r²SCAN+rVV10 predicts that bis(cyclopentadienyl)dimethylhafnium adsorbed on a full inhibitor layer of butanal (bound by butanal → C4H8O*; 0.9 per nm²) on amorphous Si₃N₄ with 4.3×10¹⁴ cm⁻² NH₂ and 4.3×10¹⁴ cm⁻² NH (in-plane cell area 1.16 nm²) (remark: one patch of a glass that a learned potential made; the slab has a lower form) has a minimum adsorbate–surface H–H distance of 1.99 Å, a height of the precursor Hf atom above the topmost heavy atom of the undisturbed layer of -1.4 Å and a Q_Bader(adsorbate) of 0.00 e.